Calculated properties

Task: estimate the r2SCAN+rVV10 result for AgTe6Ti3 in R-3.
Answer: orbital-resolved DOS at EF for Ag 4d (eV⁻¹ per Ag atom) 0.042, orbital-resolved DOS at EF for Ti 3d (eV⁻¹ per Ti atom) 1.23, orbital-resolved DOS at EF for Te 5s (eV⁻¹ per Te atom) 0.011 and orbital-resolved DOS at EF for Te 5p (eV⁻¹ per Te atom) 0.13

Task: estimate the r²SCAN result for CoNi2 in Immm.
Answer: orbital-resolved DOS at EF for Co 3d (eV⁻¹ per Co atom) 0.81 and orbital-resolved DOS at EF for Ni 3d (eV⁻¹ per Ni atom) 0.58

Task: estimate the r²SCAN result for La5Mg2Y in I4/mmm.
Answer: orbital-resolved DOS at EF for La 5d (eV⁻¹ per La atom) 1.40, orbital-resolved DOS at EF for La 4f (eV⁻¹ per La atom) 0.13 and orbital-resolved DOS at EF for Y 4d (eV⁻¹ per Y atom) 0.83

Task: estimate the r²SCAN result for Au3KSn3 in Pmmn.
Answer: orbital-resolved DOS at EF for Au 5d (eV⁻¹ per Au atom) 0.095, orbital-resolved DOS at EF for Sn 5s (eV⁻¹ per Sn atom) 0.085 and orbital-resolved DOS at EF for Sn 5p (eV⁻¹ per Sn atom) 0.49